First-principles data

Crystal  Space group  System  Theory  Remark  Result
o-HfO₂  No. 29  N_O–Sc_Hf, charge +1, spin 1/2, on the O site with 3 Hf at a mean 2.10 Å, about C1 symmetry  DD-PBE0 on HSE06 geometries  the electron may be partly the host's own  total hafnium spin population 0.01 electrons; total nitrogen spin population 0.77 electrons; total oxygen spin population 0.22 electrons; total scandium spin population 0.00 electrons
ordered Hf₀.₅Zr₀.₅O₂  No. 7  La_Zr–Ta_Hf, polar orthorhombic phase, Hf and Zr in alternate (001) planes, charge +1, spin 1/2, about C1 symmetry  PBEsol on HSE06 geometries  a lower, rearranged state exists  total hafnium spin population 0.00 electrons; total lanthanum spin population 0.04 electrons; total oxygen spin population 0.98 electrons; total tantalum spin population 0.00 electrons; total zirconium spin population -0.01 electrons
HfSiO4  I41/amd  Si on Hf's site next to Ti on Hf's site, charge -1, spin 1/2, about Cs symmetry  HSE06 hybrid DFT  -  total hafnium spin population 0.00 electrons; total oxygen spin population 0.07 electrons; total silicon spin population 0.01 electrons; total titanium spin population 0.92 electrons